ordered Cd₀.₂₅Zn₀.₇₅S₀.₂₅Te₀.₇₅ [Pmm2], V(Te) (q = 0) (next to 2 Cd and 2 Zn), supercell size: 32 atoms; r2SCAN meta-GGA; mean outward shift of the defect site's first shell of neighbours: -0.157 Å; largest shift of a host atom: 0.872 Å
InCuNi₄ [F4̄3m], V(Ni) (q = 0), supercell size: 24 atoms; r2SCAN meta-GGA (remark: doubtful); mean outward shift of the defect site's first shell of neighbours: -0.058 Å; largest shift of a host atom: 0.065 Å
Zn₂CdRb₂S₄ [C2/m], V(Zn) (q = 0), supercell size: 36 atoms; r2SCAN meta-GGA; mean outward shift of the defect site's first shell of neighbours: 0.177 Å; largest shift of a host atom: 0.445 Å
Ag₅Pd₆Mg [C2/m], V(Ag) (q = 0) (site 1 of 3), supercell size: 36 atoms; r2SCAN meta-GGA; mean outward shift of the defect site's first shell of neighbours: -0.037 Å; largest shift of a host atom: 0.057 Å
potassium tribromide (KBr₃) [R3̄m], V(K) (q = 0), supercell size: 32 atoms; r2SCAN meta-GGA; mean outward shift of the defect site's first shell of neighbours: -0.082 Å; largest shift of a host atom: 0.084 Å
La2OS2 [Ibam], neutral O vacancy, 30-atom cell; r2SCAN meta-GGA; mean outward shift of the defect site's first shell of neighbours: 0.113 Å; largest shift of a host atom: 0.290 Å
InYSe₃ [R3̄], V(In) (q = 0), supercell size: 30 atoms; r2SCAN meta-GGA; mean outward shift of the defect site's first shell of neighbours: 0.034 Å; largest shift of a host atom: 0.171 Å
Al₂CuNiIr₂Zr₂ [P4̄m2], Ir(Al) (q = 0), supercell size: 32 atoms; r2SCAN meta-GGA; mean outward shift of the defect site's first shell of neighbours: 0.066 Å; largest shift of a host atom: 0.407 Å
Y5ScCu4 [P4/mmm], neutral Cu vacancy (site 1 of 2), 40-atom cell; r2SCAN meta-GGA; mean outward shift of the defect site's first shell of neighbours: -0.011 Å; largest shift of a host atom: 0.113 Å
Al₂Pd₄YLa [P6̄m2], Y(Pd) (q = 0) (11-fold site), supercell size: 32 atoms; r2SCAN meta-GGA; mean outward shift of the defect site's first shell of neighbours: 0.109 Å; largest shift of a host atom: 0.328 Å
V4C3 [Cmmm], neutral V vacancy (4-fold site), 28-atom cell; r2SCAN meta-GGA; mean outward shift of the defect site's first shell of neighbours: 0.037 Å; largest shift of a host atom: 0.083 Å
Zr2AuZn [I4/mmm], neutral Zn vacancy, 32-atom cell; r2SCAN meta-GGA; mean outward shift of the defect site's first shell of neighbours: -0.007 Å; largest shift of a host atom: 0.148 Å
Al₂Ag₂Ba [I4/mmm], V(Ba) (q = 0), supercell size: 25 atoms; r2SCAN meta-GGA; mean outward shift of the defect site's first shell of neighbours: -0.009 Å; largest shift of a host atom: 0.052 Å
Ir3Rh5 [Pmm2], neutral Rh vacancy (site 2 of 4), 32-atom cell; r2SCAN meta-GGA; mean outward shift of the defect site's first shell of neighbours: -0.034 Å; largest shift of a host atom: 0.048 Å
Cr₂Hf₄CN₅ [P3̄m1], Hf(Cr) (q = 0), supercell size: 48 atoms; r2SCAN meta-GGA; mean outward shift of the defect site's first shell of neighbours: 0.050 Å; largest shift of a host atom: 0.088 Å
Ta2Ru [Cmcm], neutral Ru-on-Ta antisite (next to 6 Ru and 8 Ta), 36-atom cell; r2SCAN meta-GGA; mean outward shift of the defect site's first shell of neighbours: 0.002 Å; largest shift of a host atom: 0.128 Å
Ga₇P₃As₄ [Imm2], V(As) (q = 0) (site 4 of 4), supercell size: 28 atoms; r2SCAN meta-GGA; mean outward shift of the defect site's first shell of neighbours: -0.186 Å; largest shift of a host atom: 0.893 Å
ordered W₀.₈₇₅Mo₀.₁₂₅ [Im3̄m], W(Mo) (q = 0), supercell size: 32 atoms; r2SCAN meta-GGA; mean outward shift of the defect site's first shell of neighbours: 0.002 Å; largest shift of a host atom: 0.002 Å
Al₈Mo₂Ti [Cm], V(Al) (q = 0) (site 8 of 8), supercell size: 33 atoms; r2SCAN meta-GGA; mean outward shift of the defect site's first shell of neighbours: -0.034 Å; largest shift of a host atom: 0.178 Å
Sn₃Si₃CGe₅ [Cm], Sn(Si) (q = 0) (site 1 of 3), supercell size: 36 atoms; r2SCAN meta-GGA (remark: doubtful: the result may have an error that comes from the set-up or the analysis); mean outward shift of the defect site's first shell of neighbours: 0.214 Å
AlPt₂TiSr [I4̄m2], Al(Ti) (q = 0), supercell size: 25 atoms; r2SCAN meta-GGA; mean outward shift of the defect site's first shell of neighbours: 0.002 Å; largest shift of a host atom: 0.048 Å
Ga₃Cu₂La [P6/mmm], Cu(Ga) (q = 0), supercell size: 36 atoms; r2SCAN meta-GGA; mean outward shift of the defect site's first shell of neighbours: -0.052 Å; largest shift of a host atom: 0.103 Å
Rh₈Y₃Mg [Cm], V(Rh) (q = 0) (site 1 of 4), supercell size: 36 atoms; r2SCAN meta-GGA; mean outward shift of the defect site's first shell of neighbours: -0.029 Å; largest shift of a host atom: 0.117 Å
AlIn₆P₆Sb [R3m], V(In) (q = 0) (site 3 of 6), supercell size: 42 atoms; r2SCAN meta-GGA; mean outward shift of the defect site's first shell of neighbours: -0.687 Å; largest shift of a host atom: 2.455 Å
Zn₄Mg₂S₅Te [P3], V(Zn) (q = 0) (next to 3 S and 1 Te), supercell size: 36 atoms; r2SCAN meta-GGA; mean outward shift of the defect site's first shell of neighbours: 0.054 Å; largest shift of a host atom: 0.240 Å
Be2HgZn3Te6 [Cm], neutral Te vacancy (site 1 of 6), 36-atom cell; r2SCAN meta-GGA; mean outward shift of the defect site's first shell of neighbours: -0.045 Å; largest shift of a host atom: 0.870 Å
ZnSr₂BaF₈ [P2/m], V(F) (q = 0) (4-fold site), supercell size: 36 atoms; r2SCAN meta-GGA; mean outward shift of the defect site's first shell of neighbours: 0.068 Å; largest shift of a host atom: 1.679 Å
Mn₄VTi₃ [P4/mmm], neutral vanadium-on-Mn antisite defect (8-fold site), supercell size: 32 atoms; r2SCAN meta-GGA (remark: doubtful); mean outward shift of the defect site's first shell of neighbours: 0.021 Å; largest shift of a host atom: 0.037 Å
IrZr₆Sb₂ [P31m], V(Zr) (q = 0) (13-fold site), supercell size: 27 atoms; r2SCAN meta-GGA; mean outward shift of the defect site's first shell of neighbours: -0.007 Å; largest shift of a host atom: 0.113 Å
Sn₂NiCu₃Ag₂ [Pm], V(Ag) (q = 0) (next to 2 Ag, 4 Cu, 2 Ni and 4 Sn), supercell size: 32 atoms; r2SCAN meta-GGA; mean outward shift of the defect site's first shell of neighbours: -0.054 Å; largest shift of a host atom: 0.299 Å
Cu₃Ba₂O₅ [Cmmm], V(Cu) (q = 0) (site 2 of 2), supercell size: 50 atoms; r2SCAN meta-GGA; mean outward shift of the defect site's first shell of neighbours: 0.211 Å; largest shift of a host atom: 0.261 Å
Al₈Cu₃Ag₂ [Cmmm], V(Al) (q = 0) (10-fold site), supercell size: 26 atoms; r2SCAN meta-GGA; mean outward shift of the defect site's first shell of neighbours: -0.021 Å; largest shift of a host atom: 0.213 Å